According to r2SCAN+rVV10, the (111) surface of La2InTe (Cmcm) has a work function of 3.19 eV.

According to r2SCAN, the (211) facet of Hf3ZrO (hafnium zirconium oxide) (P-1) has a work function of 3.43 eV.

At the r2SCAN level, a (221)-oriented intermetallic Zr3Rh5 surface (Cmcm) shows a work function of 4.10 eV.

At the r2SCAN level, the (113) surface of NiIr3Si2 (P-4m2) (no spin) shows a work function of 5.10 eV.